Computed values

Task: estimate the r2SCAN+rVV10 result for Bi2Sb2SeTe5 in C2/m (remark: doubtful: it includes the strain energy of another functional's geometry).
Answer: formation energy per atom -0.23 eV/atom

Q: What does DFT-PBE give for the (110) surface of zinc-blende Si0.5Ge0.5 in F-43m (H-terminated 11.9 Å slab)?
A: The conduction band minimum below the vacuum level is 3.49 eV.

Task: estimate the DFT-r2SCAN result for cubic Laves phase V2Zr (remark: doubtful).
Answer: DOS near EF (about ±0.4 eV) 1.810 states/eV per atom

Task: estimate the DFT-PBEsol result for the (11-20) surface of Ti4SiPd in P-6m2 (9.0 Å film).
Answer: electron work function 4.17 eV

Q: What does PET-OMat-S (machine-learned potential) give for Al5As2GaPSb3 in Pm?
A: The B0 is 57 GPa.

Task: estimate the MACE-MPA-0 (machine-learned potential) result for Ge2O8SiSn in C2.
Answer: B0 16 GPa

Q: What does MACE-MPA-0 (machine-learned potential) give for CoFe4MnO8 in F-43m?
A: The volume per atom is 11.6 A^3/atom.

Task: estimate the DFT-PBEsol result for BiI6Sb in R3.
Answer: calculated energy band gap 2.08 eV

Q: What does DFT-PBEsol give for CrN2Ta in P3m1?
A: The volume per atom is 11.4 A^3/atom.

Q: What does r2SCAN+D3(BJ) give for AsO4P in Pnma?
A: The calculated Eg^dir is 5.505 eV.

Q: What does DFT-r2SCAN give for InN6Si2YZn2 in P1?
A: The In–neighbour distance averaged over the 5 closest atoms is 2.331 Å.

Task: estimate the DFT-PBEsol result for the neutral Pd_i defect in PdSeTe in P3m1 (periodic cell with 27 atoms).
Answer: DOS near EF (about ±0.4 eV) 0.465 states/eV per atom